HSE06 run on FeZn (Pm-3m, No. 221) (remark: without LO-TO splitting) finished: highest-frequency Γ mode without LO–TO splitting = 232 cm-1
PET-OMat-S (machine-learned potential) run on Rh2CuAl (Fm-3m, No. 225) (remark: without LO-TO splitting) finished: highest-frequency Γ mode without LO–TO splitting = 291 cm-1
SevenNet-0 (machine-learned potential) run on VNb6In (Pm-3, No. 200) (remark: without LO-TO splitting) finished: highest-frequency Γ mode without LO–TO splitting = 235 cm-1
PBEsol run on Na2CaCd2Te4 (C2/m, No. 12) (remark: without LO-TO splitting) finished: highest-frequency Γ mode without LO–TO splitting = 200 cm-1
r²SCAN run on Ru2Ni2GeSi (P4mm, No. 99) (remark: without LO-TO splitting) finished: highest-frequency Γ mode without LO–TO splitting = 415 cm-1
PBEsol run on Sr2AgCuO4 (C2/m, No. 12) (remark: without LO-TO splitting) finished: highest-frequency Γ mode without LO–TO splitting = 591 cm-1
PBEsol run on MgZr2Rh (P4mm, No. 99), 3 GPa (remark: without LO-TO splitting) finished: highest-frequency Γ mode without LO–TO splitting = 298 cm-1
PET-OMAD-S (machine-learned potential) run on Rb2InBiI6 (R3, No. 146), 3 GPa (remark: without LO-TO splitting) finished: highest-frequency Γ mode without LO–TO splitting = 130 cm-1